| formula | system | theory | remark | electron affinity [eV] |
|---|---|---|---|---|
| CuI | sheet, -3% uniaxial strain in its plane, at right angles to a shortest lattice vector | PBEsol+D3(BJ) | - | 2.54 |
| PbSn₃S₂Se₂ | 2D sheet, biaxially strained in plane by +4.5% | PBE | doubtful | 3.27 |
| ordered W₀.₅Mo₀.₅Te₂ | 2D sheet, biaxially strained in plane by +0.8% | HSE06 | - | 3.68 |
| Ge2CO2 | sheet | PBE+D3(BJ) | - | 5.79 |
| Sn₂TiZrS₈ | 2D sheet, biaxially strained in plane by +1.5% | PBE | - | 6.10 |
| AsSbSeTe₂ | 2D sheet | r2SCAN | - | 3.99 |
| SnSSe | 2D sheet, biaxially strained in plane by -1.2% | PBEsol | doubtful | 5.04 |
| MgCdI4 | sheet | PBE+D3 | - | 3.75 |
| AsSbSTe₂ | 2D sheet, biaxially strained in plane by -1.5% | PBEsol | doubtful | 4.73 |
| GeBi₂Te₄ | 2D sheet | PBEsol | doubtful | 4.83 |
| WMoS4 | sheet, +1% biaxial strain in its plane | PBE | - | 4.26 |
| Sc₂Se₂Te | 2D sheet | HSEsol | - | 4.38 |